{"formula": "H/O/TiN(111) with a full O layer on the next-layer N sites and an H:O ratio of 1:3, H sitting on O", "case": "reaction O-H* + Hf(NO3)4 → O-Hf(NO3)3* + HNO3, 0.93 nm² cell", "xc": "rev-vdW-DF2//r²SCAN+rVV10", "remark": "not checked against measurements; the gaseous product is hardly bound there", "ΔE, separated reactants → adsorbed products [eV]": -0.44}
{"formula": "an isolated pair of neutral Sc and Sn atoms", "case": "lowest electronic state found, spin-unrestricted", "xc": "scalar-relativistic r²SCAN", "net number of unpaired electrons at 0.7 Å": 3, "net number of unpaired electrons at 0.8 Å": 3, "net number of unpaired electrons at 0.9 Å": 3, "net number of unpaired electrons at 1 Å": 3, "net number of unpaired electrons at 1.1 Å": 3, "net number of unpaired electrons at 1.2 Å": 1}
{"formula": "a free-standing (100) film of 8 cation layers cut from θ (C2/m) Al2O3", "case": "indexed on a 11.8 × 2.9 × 5.6 Å cell, bare", "xc": "r²SCAN+rVV10", "remark": "not checked against measurements", "out-of-plane distance between metal-ion layers 1 and 2, numbered from each free surface and averaged over the two [angstrom]": 2.838, "out-of-plane distance between metal-ion layers 2 and 3, numbered from each free surface and averaged over the two [angstrom]": 2.842, "out-of-plane distance between metal-ion layers 3 and 4, numbered from each free surface and averaged over the two [angstrom]": 2.840, "out-of-plane distance between metal-ion layers 4 and 5, numbered from each free surface and averaged over the two [angstrom]": 2.859}
{"formula": "NaTl-type LiZn", "sg": "Fd-3m", "xc": "r2SCAN", "remark": "not checked against measurements", "electron-phonon coupling constant λ": 0.444, "electron–phonon transport coupling parameter": 0.435, "ω_log [meV]": 16.8}
{"formula": "gas-phase dissociative electron attachment e⁻ + Hf(NH2)2(NMe2)2 → Hf(NH2)2(NMe2)⁻ + NMe2", "xc": "PBE0-D3(BJ)//ωB97X-D3(BJ)", "remark": "not checked against measurements", "thermochemical threshold at 0 K [eV]": 3.73}
{"formula": "clean W(110) surface", "case": "Al atom (in AlCl; bonded to Cl, and to 4 W of the surface) of reacted AlCl3 (split into AlCl (on W) and 2 × Cl (on W)), coverage 0.88 per nm²", "xc": "r²SCAN on r²SCAN+rVV10 geometries", "remark": "other products may be lower", "Bader effective charge of aluminum in the ground state [e]": 1.52, "Bader atomic charge q(Al) in the core-hole final state, hole charge counted [e]": 0.36, "ΔN_Bader of the adsorbate (core-hole state minus ground state, overestimates charge transfer)": 2.02}
{"formula": "an isolated pair of neutral Nb and Rh atoms", "case": "lowest electronic state found", "xc": "scalar-relativistic r²SCAN", "energy of the next electron configuration found above the lowest at 0.8 Å separation [eV]": 0.79, "energy of the next electron configuration found above the lowest at 0.9 Å separation [eV]": 0.64, "energy of the next electron configuration found above the lowest at 1 Å separation [eV]": 0.41, "energy of the next electron configuration found above the lowest at 1.2 Å separation [eV]": 0.05, "energy of the next electron configuration found above the lowest at 1.4 Å separation [eV]": 0.05, "energy of the next electron configuration found above the lowest at 1.5 Å separation [eV]": 0.13}
{"formula": "single gas-phase pair of neutral He and S atoms", "case": "lowest electronic state found, relative to the separate atoms", "xc": "scalar-relativistic MP2", "remark": "not checked against measurements", "pair interaction energy at an interatomic distance of 0.6 Å [eV]": 63.63, "pair interaction energy at an interatomic distance of 0.7 Å [eV]": 35.56, "pair interaction energy at an interatomic distance of 0.8 Å [eV]": 20.11, "pair interaction energy at an interatomic distance of 0.9 Å [eV]": 11.61, "pair interaction energy at an interatomic distance of 1 Å [eV]": 6.974, "pair interaction energy at an interatomic distance of 1.1 Å [eV]": 4.475}
{"formula": "H-covered InN(0001)", "case": "reaction SiH4(g) + H* → SiH3* + H2(g) (exchange with a surface group; the molecule's Si atom gives one of its own H atoms to the leaving group, and takes the surface's) at a surface In atom, H on three top atoms in four, 1.30 nm² cell", "xc": "r²SCAN+rVV10", "remark": "not checked against measurements; the saddle covers only part of the step", "Ea (relative to the adsorbed state) [eV]": 0.89, "transition state energy with respect to the isolated reactants [eV]": 0.39, "reverse activation barrier measured from the adsorbed final state [eV]": 0.93}
{"formula": "the gas-phase dissociation MoCl(PMe3)⁻ → MoCl⁻ + PMe3", "xc": "ωB97M-V//ωB97X-D3(BJ)", "remark": "not checked against measurements; a ground state's spin is unsure", "0 K dissociation energy [eV]": 0.95}
{"formula": "otherwise H-covered Si(001)-2×1", "case": "band of the symmetric As-H stretch of AsH2 bonded to Ge (one mode per cell) at the reacting site after the step AsH3(g) → AsH2* + H* (at the two atoms of one dimer (bare Ge and bare Ge)), 2.4 nm² cell", "xc": "PBEsol", "remark": "not checked against measurements; the product may have lower forms", "IIR per cell (E ⊥ surface) [km/mol]": 0.2}
{"formula": "bilayer of α-In2Se3 (fourfold side down) on α-In2Se3 (fourfold side up) with its upper layer shifted 1/6 of the cell's long diagonal from AcBbA AbBcA stacking", "case": "sites lettered from the bottom, anions in capitals, AcBbA BcCaB is at 1/3", "xc": "r²SCAN+rVV10", "remark": "not checked against measurements; a layer's own planes slip at some shifts, so it may keep its form only by symmetry", "bilayer energy minus that of the AcBbA BcCaB stacking order [meV per unit cell]": 49.78, "interlayer gap Δz between the interfacial atomic planes [angstrom]": 3.373, "electrostatic potential offset between vacuum plateaus (top minus bottom) [mV]": -34.2}
{"formula": "4H-SiC(0001), with one H on each top Si atom", "case": "reaction RuO4 → RuO3(H)* + O(H)* (in which its Ru-O bond parts, with what it took from the surface in brackets), 0.98 nm² cell", "xc": "HSE06-D3(BJ)//r²SCAN+rVV10", "remark": "not checked against measurements; a structure isn't fully relaxed; on the hexagonally stacked one of this polytype's two terraces", "ΔE, separated reactants → adsorbed products [eV]": -6.20}
{"formula": "BCl3 on unpassivated InP(110)", "case": "coverage 0.68 per nm², intact", "xc": "r²SCAN+rVV10", "shortest bond from adsorbate B to surface P [angstrom]": 2.00, "largest change in B-Cl bond length on adsorption [angstrom]": 0.168}
{"formula": "bare In0.25Ga0.75N(10-10) surface", "case": "reaction NH3(g) → NH2* + H* (dissociative adsorption; NH2 goes to the Ga atom and H to the N atom) at two bonded surface atoms (bare Ga and bare N), 1.39 nm² cell", "xc": "transition-state theory on rev-vdW-DF2//r²SCAN+rVV10", "remark": "r2SCAN+rVV10 missed its lab check on barriers; one random arrangement of the alloy", "log10 of the surface reaction rate constant in s⁻¹, starting from the adsorbed state, at 700 °C": 9.4, "log10 of the surface reaction rate constant in s⁻¹, starting from the adsorbed state, at 900 °C": 10.1, "log10 of the surface reaction rate constant in s⁻¹, starting from the adsorbed state, at 1100 °C": 10.6}
{"formula": "amorphous In-Ga-Zn-O (In:Ga:Zn = 3:1:1)", "case": "O atom (bonded to 2 In and 1 Ga; 2.83 Å from the defect) at an O vacancy holding one H (charge +1; as H on metal; the missing O was bonded to 2 In, 1 Ga and 1 Zn; nearest metals Ga at 1.9 Å, In at 2.4 Å, In at 2.5 Å, Zn at 2.6 Å and In at 3.4 Å)", "xc": "LAK on r²SCAN geometries", "remark": "such values missed their lab check; a learned potential made the glass", "¹⁷O quadrupole coupling constant (C_Q) [MHz]": 3.38}
{"formula": "hydrogenated amorphous silicon carbonitride (SiCN:H) with 39% H (modelled as Si36N22C28H54)", "case": "reaction Si-N + CH3OH → Si-OCH3 + H-N of one molecule with one Si-N bond, at one 1.77 Å bond picked for a low transition state, with the attacked Si bonded to 2 N and 2 C, and the leaving N to 1 H and 2 Si at angles of 116° and 118° to the bond", "xc": "rev-vdW-DF2 on r²SCAN+rVV10 geometries", "remark": "the same calculation in r2SCAN+rVV10 missed its lab check on reaction energies; the glass is a bond-switching model; the attacked bond doesn't fully break", "overall reaction energy from the free gas molecule and guest-free glass to the product (negative if downhill) [eV]": -0.67}
{"formula": "amorphous In-Ga-Zn-O (In:Ga:Zn = 4:1:1)", "case": "O atom (bonded to 2 In and 1 Ga; 2.60 Å from the defect) at an O vacancy (charge +2; the missing O was bonded to 2 In, 1 Ga and 1 Zn; nearest metals Ga at 2.3 Å, In at 2.3 Å, In at 2.5 Å, Zn at 2.7 Å and In at 3.6 Å)", "xc": "LAK on r²SCAN geometries", "remark": "such values missed their lab check; a learned potential made the glass; includes a lasting rearrangement of the glass", "¹⁷O quadrupole coupling constant (C_Q) [MHz]": 4.49}
{"formula": "gaseous SiF2(SMe)", "case": "name: difluoro(methanethiolato)silicon", "xc": "binary-encounter-Bethe (BEB) theory on Hartree-Fock orbitals with an ωB97M-V threshold", "remark": "not checked against measurements", "maximum total electron-impact ionization cross section [Å²]": 10.3, "electron energy at the ionization cross section maximum [eV]": 80}
{"formula": "wurtzite AlN", "sg": "P63mc", "case": "C on Al's site", "xc": "G0W0@r²SCAN + r²SCAN relaxation energies", "remark": "the host's gap may be too narrow; not converged with the cell's size; not checked against measurements", "transition level ε(−/0) measured from the VBM [eV]": 4.38}
{"formula": "gas-phase reaction AlHI2 → AlHI + I", "xc": "optB88-vdW//PBE0-D3(BJ)", "remark": "not checked against measurements", "enthalpy change for the reaction at 298 K [kJ mol⁻¹]": 316.3}
{"formula": "NH3-aided reaction of SiF3-N(SiH3)2 (SiN cluster model) with liquid water to break the Si-N bond", "case": "3 further explicit waters, etchant at 1 mol/L, associative path", "xc": "ωB97M-V/SMD//B3LYP-D4", "remark": "this method missed its lab check", "electronic complexation energy (reactant complex minus separated reactants) [kJ mol⁻¹]": -29.8, "first-intermediate (adduct) electronic energy relative to the free reactants [kJ mol⁻¹]": -60.9, "electronic energy of TS2 (2 H transfers) relative to the separated reactants [kJ mol⁻¹]": -58.6, "E_elec rel. to isolated reactants (2nd intermediate, adduct) [kJ mol⁻¹]": -118.8, "ΔE(TS3, H transfer) relative to isolated reactants [kJ mol⁻¹]": -47.2, "electronic energy of INT3 (adduct) relative to the separated reactants [kJ mol⁻¹]": -62.8}
{"formula": "process SiBrI(g) + e⁻ → SiBr(g) + I⁺(g) + 2e⁻", "xc": "PBE0-D3(BJ)//ωB97X-D3(BJ)", "remark": "not checked against measurements", "thermochemical threshold at 0 K [eV]": 13.30}
{"formula": "elementary step SiF4* → SiF3* + F* on the Ni-terminated (100) surface of δ-Ni2Si (axes b < a < c)", "xc": "RPBE//rev-vdW-DF2", "remark": "not checked against measurements", "ΔE of reaction with adsorbates at infinite separation [eV]": 0.05}